Computed values

formula, symmetry, system, functional, remark, result
Mo3Al, "Pm-3n, no. 223", cobalt-for-molybdenum substitution, RPBE, not checked against measurements; it's magnetic in only some functionals, "defect formation energy relative to the lowest-energy Co site at the Mo-rich limit where a native defect becomes spontaneous 1.30 eV; defect formation energy relative to the lowest-energy Co site at the Al-rich limit where a native defect becomes spontaneous 0.00 eV; E_f − E_f,min for Co sites at mid-range chemical potentials 0.04 eV"
RuSi, Pm-3m, Co on Ru's site, r2SCAN, not checked against measurements; it's magnetic in only some functionals, "defect formation energy relative to the lowest-energy Co site at the Ru-rich limit where a native defect becomes spontaneous 0.00 eV; defect formation energy relative to the lowest-energy Co site at the Si-rich limit where a native defect becomes spontaneous 0.00 eV; E_f − E_f,min for Co sites at mid-range chemical potentials 0.00 eV"
TiSi, "Pnma, no. 62", cobalt-for-titanium substitution, r2SCAN, not checked against measurements; it's magnetic in only some functionals, "defect formation energy relative to the lowest-energy Co site at the Ti-rich limit where a native defect becomes spontaneous 4.07 eV; defect formation energy relative to the lowest-energy Co site at the Si-rich limit where a native defect becomes spontaneous 0.00 eV; E_f − E_f,min for Co sites at mid-range chemical potentials 0.56 eV"
Al3Nb, I4/mmm, "Co on Al's site, the 2b Al site, D022 structure", RPBE, not checked against measurements, "defect formation energy relative to the lowest-energy Co site at the Al-rich limit where a native defect becomes spontaneous 2.26 eV; defect formation energy relative to the lowest-energy Co site at the Nb-rich limit where a native defect becomes spontaneous 0.17 eV; E_f − E_f,min for Co sites at mid-range chemical potentials 0.35 eV"
Ni2Al3, "P-3m1, no. 164", cobalt-for-nickel substitution, r2SCAN, not checked against measurements, "defect formation energy relative to the lowest-energy Co site at the Ni-rich limit where a native defect becomes spontaneous 0.43 eV; defect formation energy relative to the lowest-energy Co site at the Al-rich limit where a native defect becomes spontaneous 0.00 eV; E_f − E_f,min for Co sites at mid-range chemical potentials 0.00 eV"
NbSi2, "P6_222, no. 180", cobalt-for-niobium substitution, r2SCAN, not checked against measurements; it's magnetic in only some functionals, "defect formation energy relative to the lowest-energy Co site at the Nb-rich limit where a native defect becomes spontaneous 3.06 eV; defect formation energy relative to the lowest-energy Co site at the Si-rich limit where a native defect becomes spontaneous 0.00 eV; E_f − E_f,min for Co sites at mid-range chemical potentials 0.00 eV"
Al3Zr, "I4/mmm, no. 139", "cobalt-for-aluminum substitution, Al 4d site, D0_23 structure", RPBE, not checked against measurements; it's magnetic in only some functionals, "defect formation energy relative to the lowest-energy Co site at the Al-rich limit where a native defect becomes spontaneous 1.21 eV; defect formation energy relative to the lowest-energy Co site at the Zr-rich limit where a native defect becomes spontaneous 0.27 eV; E_f − E_f,min for Co sites at mid-range chemical potentials 0.27 eV"
CuAl2, "I4/mcm, no. 140", cobalt-for-copper substitution, r2SCAN, not checked against measurements, "defect formation energy relative to the lowest-energy Co site at the Cu-rich limit where a native defect becomes spontaneous 0.00 eV; defect formation energy relative to the lowest-energy Co site at the Al-rich limit where a native defect becomes spontaneous 0.00 eV; E_f − E_f,min for Co sites at mid-range chemical potentials 0.00 eV"
CuAl, C2/m, "Co on Cu's site, the 4i Cu site whose nearest neighbor is Al at 2.38 Å, cell with β = 125°", RPBE, not checked against measurements, "defect formation energy relative to the lowest-energy Co site at the Cu-rich limit where a native defect becomes spontaneous 0.00 eV; defect formation energy relative to the lowest-energy Co site at the Al-rich limit where a native defect becomes spontaneous 0.00 eV; E_f − E_f,min for Co sites at mid-range chemical potentials 0.00 eV"
NiSi2, "Fm-3m, no. 225", cobalt-for-silicon substitution, PBEsol, not checked against measurements; the real crystal may never be dilute in its defects, "defect formation energy relative to the lowest-energy Co site at the Ni-rich limit where a native defect becomes spontaneous 1.19 eV; defect formation energy relative to the lowest-energy Co site at the Si-rich limit where a native defect becomes spontaneous 3.32 eV; E_f − E_f,min for Co sites at mid-range chemical potentials 2.25 eV"
MoSi2, "I4/mmm, no. 139", cobalt-for-molybdenum substitution, PBEsol, not checked against measurements; it's magnetic in only some functionals, "defect formation energy relative to the lowest-energy Co site at the Mo-rich limit where a native defect becomes spontaneous 3.30 eV; defect formation energy relative to the lowest-energy Co site at the Si-rich limit where a native defect becomes spontaneous 0.00 eV; E_f − E_f,min for Co sites at mid-range chemical potentials 0.00 eV"
RhAl, "Pm-3m, no. 221", cobalt-for-aluminum substitution, r2SCAN, not checked against measurements, "defect formation energy relative to the lowest-energy Co site at the Rh-rich limit where a native defect becomes spontaneous 0.00 eV; defect formation energy relative to the lowest-energy Co site at the Al-rich limit where a native defect becomes spontaneous 2.22 eV; E_f − E_f,min for Co sites at mid-range chemical potentials 0.59 eV"
Ru2Al3, "I4/mmm, no. 139", cobalt-for-ruthenium substitution, PBEsol, not checked against measurements, "defect formation energy relative to the lowest-energy Co site at the Ru-rich limit where a native defect becomes spontaneous 0.79 eV; defect formation energy relative to the lowest-energy Co site at the Al-rich limit where a native defect becomes spontaneous 0.00 eV; E_f − E_f,min for Co sites at mid-range chemical potentials 0.00 eV"
Al3Sc, "Pm-3m, no. 221", cobalt displaced off-center from the scandium lattice site, PBEsol, not checked against measurements; it's magnetic in only some functionals, "defect formation energy relative to the lowest-energy Co site at the Al-rich limit where a native defect becomes spontaneous 0.00 eV; defect formation energy relative to the lowest-energy Co site at the Sc-rich limit where a native defect becomes spontaneous 2.77 eV; E_f − E_f,min for Co sites at mid-range chemical potentials 1.08 eV"
RhSi, Pnma, Co on Rh's site, RPBE, not checked against measurements; it's magnetic in only some functionals, "defect formation energy relative to the lowest-energy Co site at the Rh-rich limit where a native defect becomes spontaneous 1.16 eV; defect formation energy relative to the lowest-energy Co site at the Si-rich limit where a native defect becomes spontaneous 0.00 eV; E_f − E_f,min for Co sites at mid-range chemical potentials 0.00 eV"
Mo3Si, "Pm-3n, no. 223", cobalt-for-silicon substitution, r2SCAN, not checked against measurements; it's magnetic in only some functionals, "defect formation energy relative to the lowest-energy Co site at the Mo-rich limit where a native defect becomes spontaneous 0.00 eV; defect formation energy relative to the lowest-energy Co site at the Si-rich limit where a native defect becomes spontaneous 1.85 eV; E_f − E_f,min for Co sites at mid-range chemical potentials 0.00 eV"